When PtP2O6 (Pmna, no. 53) is calculated with r²SCAN, the electric field gradient (EFG) V_zz at phosphorus nuclei is -6.00 ×10²¹ V/m² and the asymmetry parameter of the electric field gradient at P is 0.87.
When Tl3Sc2PuTe6 (C2/m, no. 12) is calculated with r²SCAN+rVV10, the volume per atom is 32.5 Å³/atom.